According to DFT-r2SCAN, SrLaO4 (Cm) (+2.25% biaxial strain in the (100) plane) has a lattice constant a of 6.841 Å, a lattice constant b of 4.186 Å, a lattice constant c of 6.964 Å, a density of 4.880 g/cm³, a mean distance to the nearest neighbour of 2.020 Å and a longest distance from O to its first shell of neighbours of 2.626 Å.
According to r²SCAN+rVV10, Zr₄Se₇S (Cm) has a lattice constant a of 25.79 Å, a lattice constant b of 3.777 Å, a lattice constant c of 6.538 Å, a density of 5.118 g/cm³, a mean distance to the nearest neighbour of 2.658 Å and a β of the conventional cell of 104.6 °.
According to DFT-PBEsol, the magnesium tantalum nitride Mg₃TaN₃ (Cmcm) has a lattice constant a of 7.854 Å, a lattice constant b of 10.43 Å, a lattice constant c of 4.439 Å, a density of 5.407 g/cm³, a mean distance to the nearest neighbour of 2.028 Å and a mean distance from Ta to its 3 nearest neighbours of 1.933 Å.
According to r²SCAN+D3(BJ), SiSTe (R-3m) (-1.5% biaxial strain in the (0001) plane) has a lattice constant a of 3.461 Å, a lattice constant c of 38.15 Å, a density of 4.728 g/cm³, a mean distance to the nearest neighbour of 2.455 Å, a shortest distance from Si to its first shell of neighbours of 2.355 Å and a longest distance from Si to its first shell of neighbours of 2.355 Å.
According to DFT-r2SCAN, the indium gallium aluminum phosphide InGaAlP₃ (P3m1) (+1% (0001) biaxial strain) has a lattice constant a of 4.000 Å, a lattice constant c of 9.703 Å, a density of 3.759 g/cm³, a mean distance to the nearest neighbour of 2.396 Å, a shortest distance from In to its first shell of neighbours of 2.501 Å and a longest distance from In to its first shell of neighbours of 2.550 Å.
According to DFT-r2SCAN, the cobalt tungsten silicide Co₂WSi₃ (P-4m2) has a lattice constant a of 3.846 Å, a lattice constant c of 5.432 Å, a density of 7.977 g/cm³ and a mean distance to the nearest neighbour of 2.351 Å.
According to DFT-r2SCAN, intermetallic Au₃CuAg₂ (C2/m) (uniaxial [010] strain of +3%) has a lattice constant a of 8.964 Å, a lattice constant b of 4.079 Å, a lattice constant c of 5.707 Å, a density of 14.57 g/cm³, a mean distance to the nearest neighbour of 2.816 Å and a shortest distance from Au to its first shell of neighbours of 2.804 Å.
According to DFT-r2SCAN, Te2SeSO8 (Cm) (+1% biaxial strain in the (010) plane) has a lattice constant a of 13.19 Å, a lattice constant b of 6.659 Å, a lattice constant c of 4.513 Å, a density of 4.364 g/cm³, a mean distance to the nearest neighbour of 1.716 Å and a shortest distance from Se to its first shell of neighbours of 1.696 Å.
According to r²SCAN+rVV10, PdTeO₃ (P2₁/m) (-0.5% (001) biaxial strain) has a lattice constant a of 3.865 Å, a lattice constant b of 6.214 Å, a lattice constant c of 6.429 Å, a density of 6.228 g/cm³, a mean distance to the nearest neighbour of 1.929 Å and a shortest distance from Te to its first shell of neighbours of 1.890 Å.
At the DFT-r2SCAN level, intermetallic YRuIr (Imma) (-1.5% (001) biaxial strain) shows a lattice constant a of 5.084 Å, a lattice constant b of 5.322 Å, a lattice constant c of 7.789 Å, a density of 12.05 g/cm³, a mean distance to the nearest neighbour of 2.743 Å and a shortest distance from Ir to its first shell of neighbours of 2.661 Å.
According to DFT-HSE06, KLaTi2O6 (P4/mmm) has a lattice constant a of 3.892 Å, a lattice constant c of 7.806 Å, a density of 5.192 g/cm³ and a mean distance to the nearest neighbour of 2.093 Å.
At the DFT-r2SCAN level, Ni3SnN (Pm-3m) (+1.5% biaxial strain in the (111) plane) shows a lattice constant a of 3.881 Å, a density of 8.780 g/cm³, a mean distance to the nearest neighbour of 2.095 Å, a shortest distance from N to its first shell of neighbours of 1.940 Å, a longest distance from N to its first shell of neighbours of 1.940 Å and a strain normal to the (111) plane of -1.984 %.
According to DFT-PBEsol, EuMg2Au (Cmcm) has a lattice constant a of 4.346 Å, a lattice constant b of 10.61 Å, a lattice constant c of 8.262 Å, a density of 6.934 g/cm³, a mean distance to the nearest neighbour of 2.885 Å and a mean distance from Au to its 9 nearest neighbours of 2.920 Å.
At the DFT-r2SCAN level, Al5N2P2Sb (R3m) (+1.5% uniaxial strain along [11-20]) shows a lattice constant a of 3.594 Å, a lattice constant c of 46.29 Å, a density of 3.300 g/cm³, a mean distance to the nearest neighbour of 2.113 Å, a shortest distance from Al to its first shell of neighbours of 1.860 Å and a longest distance from Al to its first shell of neighbours of 2.355 Å.
According to DFT-r2SCAN, intermetallic Hf₂WPd (Cmmm) has a lattice constant a of 4.689 Å, a lattice constant b of 4.693 Å, a lattice constant c of 6.599 Å, a density of 14.80 g/cm³, a mean distance to the nearest neighbour of 2.853 Å and a mean distance from Pd to its 8 nearest neighbours of 2.895 Å.
At the DFT-r2SCAN level, the niobium phosphide NbP₂ (C2/m) (-0.5% (001) biaxial strain) shows a lattice constant a of 8.829 Å, a lattice constant b of 3.278 Å, a lattice constant c of 7.566 Å, a density of 5.362 g/cm³, a mean distance to the nearest neighbour of 2.456 Å and a shortest distance from P to its first shell of neighbours of 2.195 Å. In the lab, unstrained NbP2 (C2/m) shows a density of 5.392 g/cm³ (X-ray).